First-principles data

Crystal & Space group & System & Method & Remark & Result \\
\hline
Hf$_2$S$_2$TeSe & - & ultrathin sheet & DFT-HSE06 & doubtful: it includes the strain energy of another functional's geometry & mixing energy relative to isostructural HfSTe and HfSSe sheets 0.949 meV per atom \\
Ba$_6$Zn$_6$Ge$_3$SnSi$_2$ & P$\bar{6}$2m, No. 189 & - & DFT-r2SCAN & - & theoretical density 5.292 g cm⁻³; mean nearest-neighbor separation 2.850 Å; cell parameter a 7.696 Å; lattice parameter c 9.843 Å; mean Sn–neighbor distance (3 nearest neighbors) 2.719 Å; mean Si–neighbor distance (3 nearest neighbors) 2.492 Å \\
Rh$_3$Ta(0001) surface & P6$_3$/mmc, No. 194 & 8.8 Å thin film & DFT-HSE06 & - & electronic DOS in a window of about ±0.2 eV centered on the Fermi energy 0.968 states/eV per atom \\
Ir$_6$WMn & P$\bar{6}$m2, No. 187 & - & HSEsol & not the ground state & volume 13.9 A^3/atom \\
Au$_5$Pd$_2$Mg & Pbam, No. 55 & cadmium-on-gold substitution ($\mathrm{Cd_{Au}}$) (site 3 of 3), substitution level 1/20 & DFT-PBEsol & - & electronic DOS in a window of about ±0.4 eV centered on the Fermi energy 0.270 states/eV per atom \\
Zn$_2$ScSbO$_6$ & R3, No. 146 & - & evGW0@r2SCAN & - & theoretical width of the largest electronic gap close to E$_F$ 5.013 eV; theoretical gap between the highest occupied and lowest unoccupied levels 5.013 eV \\
PbBa$_2$F$_6$(100) surface & Immm, No. 71 & 4.3 Å thin film & r2SCAN+SOC & doubtful: it includes the strain energy of another functional's geometry & surface energy γ 0.38 J m-2 \\
Sn$_2$GePb & C2/m, No. 12 & - & DFT-PBEsol & - & electronic DOS in a window of about ±0.4 eV centered on the Fermi energy 0.201 states/eV per atom \\
MnLi$_2$TeO$_6$(100) surface & C2, No. 5 & 9.5 Å thin film & DFT-r2SCAN & - & maximum site-projected spin moment 2.610 μ_B \\
RbLiHgF6 & P312 & (11-20) surface, 8.1 Å film & HSE12s+SOC & - & ionization potential (IP) 9.01 eV \\
PtIrBa$_2$Ge & P4/nmm, No. 129 & - & DFT-PBEsol & - & K$_0$ 54 GPa \\
Ga$_6$Y$_6$SeS$_2$ & C2/m, No. 12 & - & DFT-PBEsol & - & E$_{form}$ -1.27 eV per atom \\
L21 AlCo$_2$Mn(110) surface & - & 9.9 Å thin film & DFT-PBEsol & - & surface energy γ 2.74 J m-2 \\
Co$_4$WMoNb$_2$Ta$_4$ & Amm2, No. 38 & - & DFT-HSE06 & - & theoretical E$_{gap}$ 0.00 eV \\
CuPd$_2$Ta & I4/mmm, No. 139 & - & DFT-r2SCAN & - & cell parameter a 3.866 Å; lattice parameter c 7.768 Å; theoretical density 13.08 g cm⁻³; mean nearest-neighbor separation 2.734 Å; minimum interatomic distance 2.734 Å \\
Hf$_4$In$_2$ScN$_7$ & C2/m, No. 12 & aluminum-on-indium substitution ($\mathrm{Al_{In}}$), substitution level 1/4 & vdW-DF2 & - & electronic DOS in a window of about ±0.4 eV centered on the Fermi energy 0.173 states/eV per atom \\